We ran ωB97X-D3(BJ) on the gas-phase protolysis SiH(N(CH3)2)3 + HCOOH → Si(N(CH3)2)3(OCHO) + H2 and found that its ΔS‡ (298 K, 1 bar, singlet path, vs. separated reactants) is -191.0 J/(mol K) and its ZPE contribution to ΔH‡ relative to the separated reactants on the singlet surface is 1.0 kJ/mol.
When the gas-phase abstraction pathway from SiCl(CH3)3 + NH2 to SiCl(CH2)(CH3)2 + NH3 is calculated with ωB97X-D3(BJ), the Δ‡S at 298 K and 1 bar (doublet PES, referenced to separated reactants) is -130.3 J/(mol K) and the ZPE correction to the doublet barrier height measured from the isolated reactants is -2.4 kJ/mol.